The reaction P-O + HBr → P-Br + H-O of one molecule with one P-O bond in BPSG with an atomic ratio B:P:Si = 3:2:14 (modeled as Si28B6P4O75) (at one 1.58 Å bond picked as typical, with the attacked P bonded to 4 O, and the leaving O to 1 B and 1 P at an angle of 140° to the bond, at the transition state) was studied in r²SCAN+rVV10 (remark: the glass is a bond-switching model; the highest of 2 saddles), where its imaginary frequency ωi of the unstable mode in an otherwise rigid glass equals 1324 cm-1, its r(P_attacked–O_leaving) equals 2.00 angstrom, its P–Br distance (attacked atom to the molecule's Br) equals 2.31 angstrom, its separation of the migrating hydrogen from the molecule-derived bromine equals 2.99 angstrom and its d(O_leaving–H_transferred) equals 1.26 angstrom. Within r²SCAN+rVV10, the reaction Si-CH3 + HBr → Si-Br + CH4 of one molecule with one Si-CH3 bond in porous low-k organosilicate glass (SiCOH) with two methyl groups per three Si atoms (simulated as Si27C18O45H54) (saddle-point configuration for a single 1.84 Å bond chosen for a low saddle-point energy, nearest neighbours 3 O and 1 C for the attacked Si, 3 H and 1 Si for the leaving C, angles to the bond at the latter 111°, 111° and 112°) (remark: the glass is a bond-switching model) is found to have an imaginary frequency ωi of the unstable mode in an otherwise rigid glass of 196 cm-1, a r(Si_attacked–C_leaving) of 2.28 angstrom, a Si–Br distance (attacked atom to the molecule's Br) of 3.03 angstrom, a separation of the migrating hydrogen from the molecule-derived bromine of 2.13 angstrom and a d(C_leaving–H_transferred) of 1.19 angstrom.